DFT results

HISS gives Ru7Rh (Cmm2) a calculated bandgap energy of 0.00 eV. SevenNet-0 (machine-learned potential) gives RbZn2BO3Cl2 (R32) (P = 3 GPa) an average volume per atom of 20.2 A^3/atom. GGA-PBEsol gives TiNiSi4 (R-3m) (-1.5% uniaxial strain along [11-20]) (remark: without LO-TO splitting) a top zone-centre optical mode of 419 1/cm. GGA-PBEsol gives GaAl3AsSb3 (Amm2) a bulk elastic modulus of 56 GPa. DFT-LDA predicts that Ga2SSe2 (Cm) (remark: doubtful: it includes the strain energy of another functional's geometry) has an enthalpy of formation of -0.60 eV/atom. OFR2 predicts that Sc2IrAg (P4/mmm) has an electronic DOS in a window of about ±0.2 eV centered on the Fermi energy of 0.586 states/eV per atom and an average Fermi velocity of 4.040 10⁵ m/s. GGA-PBEsol predicts that K6OSI2 (Fm-3m) (remark: without LO-TO splitting) has a top zone-centre optical mode of 266 1/cm. r²SCAN gives CsScTe2 (Ama2) a softest optical mode frequency at q = 0 (negative if unstable) of 22.48 1/cm, an average high-frequency dielectric constant of 4.001 and a directionally averaged long-wavelength refractive index of 2.000.